DFT results

Compound	Space group	System	Theory	Remark	Result	experiment
molybdenum	-	(001) face, 12.6-Å-thick slab	PET-OMat-S (machine-learned potential)	-	surface formation energy 3.16 J m-2	Mo (Im-3m): mean surface energy 1.96 J/m² (solid-vapor, at the melting point)
B3 Ga1 P3 Sb1	R3m	-	DFT (PBEsol)	-	bulk modulus B 120 GPa	-
Pd1 Ru3	Pm-3m	(111) face, 17.5-Å-thick slab	DFT (PBEsol)	-	surface formation energy 2.40 J m-2	-
iridium ditelluride	C2/m	(010) face, 4.0-Å-thick slab	DFT (PBEsol)	-	density of states within about 0.2 eV of the Fermi energy 0.632 states/eV per atom	-
As2 Be1 Sn1	R3m	-	PET-MAD-S 1.6 (machine-learned potential)	-	minimum optical phonon frequency ω_min at the Γ point (imaginary modes negative) 61.11 cm-1	-
Ga4AlP5	R3m	(11-20) surface, 5.7 Å film	DFT-LDA	-	average nearest-neighbour interatomic distance 2.319 angstrom; film thickness (nucleus to nucleus) 4.235 angstrom; separation of the closest pair of atoms 2.299 angstrom	-
BaHgO2	R-3m	(11-20) surface, 8.4 Å film	PBE+D3(BJ)	doubtful: it includes the strain energy of another functional's geometry	surface formation energy 0.47 J m-2	-
Cd3 S3 Se2 Zn2	R3m	(11-20) face, 4.0-Å-thick slab	DFT (PBEsol)	-	ionization potential (IP) 5.92 eV	-
rhombohedral germanium telluride	-	(11-20) face, 6.3-Å-thick slab	DFT (PBE)	-	average nearest-neighbour interatomic distance 2.690 angstrom; film thickness (nucleus to nucleus) 4.078 angstrom; separation of the closest pair of atoms 2.573 angstrom	-
C1 Ge3 Si3 Sn1	Amm2	-	MACE-MPA-0 (machine-learned potential)	-	Debye temperature from elastic constants 298.1 K	-
Mo1 N2 Ta1	-	(10-10) slab, ≈8 Å thick, N → As substitution at the outermost N sites	DFT (PBEsol)	-	vacuum work function 4.85 eV	-
PbGeSi4N8	Pm	-	GFN1-xTB (tight binding)	-	Hill shear modulus 63.37 GPa; Hill-averaged Young's modulus 166.2 GPa; Γ-point frequency of the computational cell's topmost phonon branch 874.2 cm-1	-
TiTaSi4	F222	(110) surface, 8.3 Å film	DFT (PBEsol)	-	vacuum work function 4.27 eV	-
C1 Hf3 N2	Immm	(010) face, 9.1-Å-thick slab	PET-MAD-S 1.6 (machine-learned potential)	-	surface formation energy 1.62 J m-2	-
monoclinic HfO2	P21/c	(001) surface, 7.9 Å film	SevenNet-l3i5 (machine-learned potential)	-	surface formation energy 1.22 J m-2	-
As2 P1 Pd4 Sb1 Sr2	P4mm	-	DFT (PBE)	-	unit-cell edge length a 4.427 angstrom; cell parameter along the c axis 10.57 angstrom	-
copper	-	Co_Cu defect, 1-in-27 replacement	DFT (PBEsol)	-	unit-cell edge length a 3.567 angstrom; average nearest-neighbor distance at the 12-coordinate dopant site 2.510 angstrom; atomic volume change ΔΩ/Ω0 -0.325 %	-
Ba2Sc4HfZrO12	Pm	-	DFT (PBEsol)	-	density ρ 6.068 g/cm³; average nearest-neighbour interatomic distance 2.127 angstrom; unit-cell edge length a 5.404 angstrom; unit-cell parameter b 8.202 angstrom; cell parameter along the c axis 5.657 angstrom; β (conventional cell) 90.09 degrees	-
Mg1 P1 Pd5	P4/mmm	Mg_Pd[0] defect (12-fold site), 28 atoms/cell	DFT (PBE)	-	density of states within about 0.4 eV of the Fermi energy 0.253 states/eV per atom	-
Ge1 O8 Si2 Sn1	Imm2	-	DFT (PBEsol)	-	CBM effective mass 0.31 m_e	-
B20 CoGe	P213	-	DFT-LDA	-	V/N 11.7 Å3/atom	-
As2 Ba1 Co1 Ni1	I-4m2	(100) face, 6.1-Å-thick slab	DFT (PBEsol)	-	net spin moment 0.00 Bohr magnetons per atom	-
C40 niobium disilicide	-	-	DFT (r2SCAN)	-	unit-cell edge length a 4.793 angstrom; cell parameter along the c axis 6.576 angstrom	a = 4.785, c = 6.576 Å (CrSi2 type (C40), X-ray diffraction)
As1 O1 Ta1	P2_1/c	-	DFT (PBEsol)	-	formation enthalpy -1.30 eV/atom	-